Simulation summary

compound; case; theory; remark; result
glassy Si42.86N57.14 (at.%); Ni at an interstitial site, mean over sites, Fermi level at the valence band's top, against fcc Ni; r²SCAN; "the same calculation in HSE06 failed its lab check in oxides; a learned potential made the glass"; "E_form for charge state +3 0.81 eV; E_form for charge state +2 -0.02 eV; E_form for charge state +1 0.33 eV; E_form for charge state 0 1.72 eV"
amorphous Ge36Te35Se29; -; r2SCAN+rVV10; "a learned potential made the glass; this method failed its lab check; its conductivities tend to be low"; "Allen–Feldman thermal conductivity κAF at T = 100 K 0.130 W m-1 K-1; Allen–Feldman thermal conductivity κAF at T = 150 K 0.136 W m-1 K-1; Allen–Feldman thermal conductivity κAF at T = 200 K 0.139 W m-1 K-1; Allen–Feldman thermal conductivity κAF at T = 250 K 0.140 W m-1 K-1; Allen–Feldman thermal conductivity κAF at T = 400 K 0.142 W m-1 K-1; Allen–Feldman thermal conductivity κAF at T = 500 K 0.142 W m-1 K-1"
glassy 78.4HfO2·13.6Lu2O3·8ZrO2; -; r2SCAN+rVV10; a learned potential made the glass; density 9.01 g cm⁻³
glassy 75SiO2·25TiO2; -; r2SCAN+rVV10; "a learned potential made the glass; this method failed its lab check; its conductivities tend to be low"; "Allen–Feldman thermal conductivity κAF at T = 100 K 0.468 W m-1 K-1; Allen–Feldman thermal conductivity κAF at T = 150 K 0.634 W m-1 K-1; Allen–Feldman thermal conductivity κAF at T = 200 K 0.746 W m-1 K-1; Allen–Feldman thermal conductivity κAF at T = 250 K 0.826 W m-1 K-1; Allen–Feldman thermal conductivity κAF at T = 400 K 0.971 W m-1 K-1; Allen–Feldman thermal conductivity κAF at T = 500 K 1.02 W m-1 K-1"
amorphous Ta64Al19Hf17 oxide; -; r2SCAN+rVV10; a learned potential made the glass; density 7.35 g cm⁻³
glassy La40O60; Ca replacing La, mean over sites, Fermi level at the valence band's top, against fcc Ca and double hcp La; r²SCAN; "the same calculation in HSE06 failed its lab check; a learned potential made the glass"; "E_form for charge state 0 3.33 eV; E_form for charge state -1 3.47 eV"
a-Fe81Co5B14; -; r²SCAN; "a learned potential made the glass; this method failed its lab check"; vibrational contribution to the thermal conductivity at room temperature 0.99 W m-1 K-1
glassy Hf0.78Y0.22O1.087N0.535; -; r2SCAN+rVV10; a learned potential made the glass; "Born effective charge averaged over Hf atoms 4.76 e; Born effective charge averaged over N atoms -3.23 e; Born effective charge averaged over O atoms -2.63 e; Born effective charge averaged over Y atoms 3.93 e"